| formula | system | theory | remark | result |
|---|---|---|---|---|
| InSb (F-43m) with Bi on 3.12% of the Sb sites (4.5×10²⁰ cm⁻³) | periodic array of neutral dopants, at the undoped r2SCAN+rVV10 lattice | r²SCAN | not checked against measurements | mean linear lattice strain if the cell were freed 0.095 %; linear lattice strain per dopant density 2.10 Å³; calculated change in the band gap from the dopants' lattice strain alone -0.017 eV |
| cubic BN (F-43m) with O on 6.25% of the N sites (5.3×10²¹ cm⁻³) | periodic array of neutral dopants, at the undoped r2SCAN lattice | r²SCAN | not checked against measurements | mean linear lattice strain if the cell were freed 0.222 %; linear lattice strain per dopant density 0.42 Å³; calculated change in the band gap from the dopants' lattice strain alone -0.009 eV |
| Ge_Ga-doped α-Ga2O3 (R-3c) at 6.25% Ga-site occupancy (2.6×10^21 cm^-3) | periodically repeated neutral dopants, lattice constants fixed at the undoped r2SCAN values | r²SCAN | not checked against measurements | mean linear lattice strain if the cell were freed 0.427 %; lattice strain along c if the cell were freed 0.378 %; lattice strain perpendicular to c if the cell were freed 0.452 %; linear lattice strain per dopant density 1.65 Å³; calculated change in the band gap from the dopants' lattice strain alone -0.145 eV |
| 2H-MoTe2 (P63/mmc) with Se on 1% of the Te sites (2.6×10²⁰ cm⁻³) | bulk layered crystal, periodic array of neutral dopants, at the undoped r2SCAN+rVV10 lattice | r2SCAN+rVV10 | not checked against measurements | mean linear lattice strain if the cell were freed -0.055 %; lattice strain along c if the cell were freed -0.023 %; lattice strain perpendicular to c if the cell were freed -0.071 %; linear lattice strain per dopant density -2.13 Å³; calculated change in the band gap from the dopants' lattice strain alone 0.001 eV |
| 2H-MoS2 (P63/mmc) with Nb on 3.12% of the Mo sites (5.8×10²⁰ cm⁻³) | bulk layered crystal, periodic array of neutral dopants, at the undoped r2SCAN+rVV10 lattice | r2SCAN+rVV10 | not checked against measurements | mean linear lattice strain if the cell were freed -0.057 %; lattice strain along c if the cell were freed -0.687 %; lattice strain perpendicular to c if the cell were freed 0.258 %; linear lattice strain per dopant density -0.99 Å³; calculated change in the band gap from the dopants' lattice strain alone -0.041 eV |
| GaSb (F-43m) with Bi on 3.12% of the Sb sites (5.5×10²⁰ cm⁻³) | periodic array of neutral dopants, at the undoped r2SCAN+rVV10 lattice | r²SCAN | - | mean linear lattice strain if the cell were freed 0.103 %; linear lattice strain per dopant density 1.87 Å³ |
| Cd-doped Ge (Fd-3m, 6.8×10²⁰ cm⁻³, 1.56 at.% substitutional Cd) | periodically repeated neutral dopants, lattice constants fixed at the undoped r2SCAN values | r²SCAN | - | mean linear lattice strain if the cell were freed 0.225 %; linear lattice strain per dopant density 3.29 Å³ |
| S-doped Si (Fd-3m, 3.9×10²⁰ cm⁻³, 0.781 at.% substitutional S) | periodically repeated neutral dopants, lattice constants fixed at the undoped r2SCAN values | r²SCAN | - | mean linear lattice strain if the cell were freed -0.020 %; linear lattice strain per dopant density -0.51 Å³ |